[r²SCAN-D4//ωB97X-D3(BJ)] gas-phase ion-pair formation e⁻ + CrO2(OH)(OiPr) → CrO2(OiPr)⁺ (rearranged) + OH⁻ + e⁻ (remark: not checked against measurements): thermodynamic energy threshold E_thr at 0 K = 10.21 eV
[r²SCAN+rVV10//rev-vdW-DF2] CH3C(CH2)N adsorbate on the silicon-terminated (111) face of CoSi2 already covered by 16.1 additional silicon atoms per square nanometer, 1.12 nm² cell (remark: the same calculation in rev-vdW-DF2 missed its lab check on clean surfaces): formation energy relative to CH4(g), NH3(g) and H2(g) = 2.78 eV, E_ads − E_ads(clean surface), positive if weaker = 0.43 eV
[r²SCAN (VASP)] carborundum in No. 186, substitutional S on the C site at the (4,4) quadruple Shockley stacking fault on the (0001) plane, 4H polytype, Zhdanov numbers counted towards the Si face, charge 0 (remark: the charge may not stay on the guest): V_rel (far from the fault) = 11.2 Å^3
[r²SCAN-D4//ωB97X-D3(BJ)] intermediate of the gas-phase reaction Si(OCH3)3(CH2CH2CH3) + Si(OH)(OSiH3)3 → Si(OH)(OCH3)2(CH2CH2CH3) + Si(OCH3)(OSiH3)3, singlet, with both the old and the new bonds; second reactant: a molecular model of a lone silanol; surface modeled: silica (remark: not checked against measurements): ΔH_298 with respect to the isolated reactants = 39.1 kJ mol⁻¹
[DD-RSH-CAM] Y3Al5O12 garnet, Sr(Y) center (remark: a charge may not be stable; this method missed its lab check on levels): no-phonon line energy for electron trapping by the defect in charge state 0 = 5.96 eV, E_rel (e⁻ capture at q = 0) = 1.45 eV, mean phonon energy Eph for capture of an electron by the 0 charge state = 68 meV, HR factor S, lower limit (e⁻ capture, charge state 0) = 21.4, classical barrier for nonradiative electron capture in the 0 charge state = 3.48 eV, luminescence band maximum for radiative capture of an electron by the defect with charge 0 = 4.50 eV
[r²SCAN] cobalt monosilicide in No. 198, B20 structure, in tension along [110], other stresses relaxed: energy relative to the unstrained structure at 13.2% tensile strain = 135.5 meV/atom, energy relative to the unstrained structure at 15% tensile strain = 164.3 meV/atom
[PBEsol on HSE06 geometries] β-Ga2O3 in C2/m, Al on Ga's site next to Mg on Ga's site, charge 0, spin 1/2, on the Ga site with 6 O at a mean 2.00 Å and the Ga site with 6 O at a mean 2.00 Å, about C1 symmetry, nucleus: Mg with 6 O at 1.97 to 2.17 Å, part of the defect, 2.17 Å from the atom with the most spin: ²⁵Mg quadrupolar coupling constant CQ = 5.96 MHz, Voronoi spin population of the atom = -0.004 electrons
[HSE06 (relaxed in HSE06)] interstitial H in amorphous In-Ga-Sn-Zn oxide (In:Ga:Sn:Zn = 2:1:1:2), mean over sites (remark: a learned potential made the glass; not checked against measurements; leaves out levels buried in the valence band, so may be too shallow; some of its traps are shallow in r2SCAN, and may ionise in a larger cell): filled KS level relative to the conduction band edge, charge state -1, as a hydroxyl next to two trapped electrons = -0.88 eV
[PBE0-D3(BJ)//ωB97X-D3(BJ)] gas-phase ion-pair formation e⁻ + CoCp(CO)(NMe3) → CoCp(NMe3)⁻ (as loosely held pieces) + CO⁺ + e⁻ (remark: not checked against measurements; a ground state's spin is unsure): thermodynamic energy threshold E_thr at 0 K = 15.75 eV
[r²SCAN+rVV10] BCl3 adsorbed on AlN(10-10) with one NH2 on each top Al and one H on each top N, coverage 1.08 per nm², intact: Bader charge on the adsorbate (net, positive for electron loss) = -0.07 e, adsorbate-induced shift of the vacuum level = 1.54 eV
[PBEsol on HSE06 geometries] MgO in Fm-3m, Li on Mg's site next to N on O's site, charge 0, spin 1, about C2v symmetry, nucleus: O with 5 Mg at 2.06 to 2.09 Å and 1 Li at 2.16 Å, 2.98 Å from the atom with the most spin, mean of 4 alike: ¹⁷O isotropic hyperfine coupling constant = -1.94 MHz, anisotropic ¹⁷O hyperfine coupling constant b (A∥ = a + 2b) = -4.02 MHz, e²qQ/h for ¹⁷O = -0.57 MHz, Voronoi spin population of the atom = 0.048 electrons
[HSE06 on r²SCAN+rVV10 geometries] rock-salt Zn0.67Mg0.33O with 4.17% Zr substitution and 4.17% compensating cation vacancies (both per cation site), stress-free, one quasi-random Zn28Mg16Zr2O48 cell (remark: the same calculation in r2SCAN+rVV10 missed its lab check): total energy relative to the wurtzite structure = 55.5 meV per formula unit